{"compound": "AlCHf₃N", "space_group": "P3̄m1", "method": "PBEsol", "DOS within ~0.4 eV of EF [states/eV per atom]": 0.347}
{"compound": "Se₅SnTe₅Zr₄", "space_group": "P3m1", "system": "V_Se× center (site 2 of 5), 45 atoms/cell", "method": "LDA", "DOS within ~0.4 eV of EF [states/eV per atom]": 0.364}
{"compound": "Ti4PdS8", "space_group": "C2/m", "system": "neutral S vacancy (site 2 of 3), 26-atom cell", "method": "GFN1-xTB (tight binding)", "DOS within ~0.4 eV of EF [states/eV per atom]": 1.914}
{"compound": "TiNi9Zn2", "space_group": "P4/mmm", "system": "neutral Zn vacancy, 48-atom cell", "method": "PBEsol", "DOS within ~0.4 eV of EF [states/eV per atom]": 1.131, "degree of spin polarisation around EF [%]": -31.31, "maximum atom-resolved spin moment [μB]": 0.524}
{"compound": "AlCu₄", "space_group": "P2₁3", "system": "Pb_Al center, x_Pb = 12.5%", "method": "LDA", "DOS within ~0.4 eV of EF [states/eV per atom]": 0.245}
{"compound": "Co4Ni3Ag", "space_group": "P2/m", "method": "r2SCAN+rVV10", "DOS within ~0.4 eV of EF [states/eV per atom]": 0.886, "degree of spin polarisation around EF [%]": -69.70, "maximum atom-resolved spin moment [μB]": 2.027}
{"compound": "Mg2SeS5", "space_group": "C2/c", "method": "rMGGAC", "DOS within ~0.4 eV of EF [states/eV per atom]": 0.343}
{"compound": "Al₂Ga₆N₇P", "space_group": "P3m1", "method": "HSE06", "DOS within ~0.4 eV of EF [states/eV per atom]": 0.031}
{"compound": "CrMo₅N₈W₂", "space_group": "P3m1", "system": "C_N center (site 5 of 8), x_C = 4.17%", "method": "r2SCAN+rVV10", "DOS within ~0.4 eV of EF [states/eV per atom]": 0.442}
{"compound": "Al₄Ca₃Pd₄", "space_group": "I4̄2m", "system": "V_Al× center, 33 atoms/cell", "method": "SCAN+rVV10", "DOS within ~0.4 eV of EF [states/eV per atom]": 0.450}
{"compound": "ScZrRh2", "space_group": "Fm-3m", "system": "Hf substituting for Zr, 1 in 8", "method": "r2SCAN+D3(BJ)-ATM+SOC", "DOS within ~0.4 eV of EF [states/eV per atom]": 0.714}
{"compound": "Ba3SnN", "space_group": "Pm-3m", "method": "LDA", "DOS within ~0.4 eV of EF [states/eV per atom]": 1.145}
{"compound": "Al₅Si", "space_group": "P31m", "system": "Ga_Si center, sublattice concentration 1/12", "method": "PBEsol", "DOS within ~0.4 eV of EF [states/eV per atom]": 0.442}
{"compound": "Cr₂Ir", "space_group": "Fd3̄m", "system": "Sb_Cr center, sublattice concentration 1/16", "method": "vdW-DF-cx", "DOS within ~0.4 eV of EF [states/eV per atom]": 0.906}
{"compound": "Ir₇Zr", "space_group": "Fm3̄m", "method": "HSE06", "DOS within ~0.4 eV of EF [states/eV per atom]": 0.534}
{"compound": "S₅Sc₅Si", "space_group": "C2/m", "system": "Hf_Sc center (site 1 of 3), sublattice concentration 1/20", "method": "r2SCAN", "DOS within ~0.4 eV of EF [states/eV per atom]": 0.236}